DFT results

Crystal & Symmetry & Case & Functional & Remark & Result \\
\hline
As2 Cd1 Cs2 Sr1 & P-4m2 & - & PBEsol+D3 & - & V/N 33 Å3/atom \\
As4 Nb5 Pd4 & I4/m & (110) surface, 7.4 Å thick & vdW-DF2 & - & electronic DOS in a window of about ±0.2 eV centered on the Fermi energy 0.489 states/eV per atom \\
Si3 Y5 & P63/mcm & - & r2SCAN+SOC & - & electronic DOS in a window of about ±0.4 eV centered on the Fermi energy 0.564 states/eV per atom \\
Ga2 Mg3 O6 & R3m & neutral gallium-site vacancy (5-fold site), 33 atoms/cell & WC & - & net spin magnetic moment per cell 3 Bohr magnetons; maximum atom-resolved spin moment 0.485 Bohr magnetons \\
Nb2 Ru1 & I4/mmm & (001) surface, 9.6 Å thick & MACE-MPA-0 (machine-learned potential) & - & E_surf 2.4 J/m² \\
Ga3 S1 Se1 Te1 & Cm & free-standing 2D crystal, layer count 2 & DFT-LDA & doubtful & CBM depth below vacuum 3.9 eV \\
Mg3La4Ge & P4/mmm & (110) surface, 5.6 Å film & HSE12s & - & theoretical bandgap 0.0 eV \\
MgNi4O8 & R-3m & Se substituting for O (3-fold site), 1 in 16 & optPBE-vdW & not the ground state; doubtful: it includes the strain energy of another functional's geometry & substitution energy 1.4 eV \\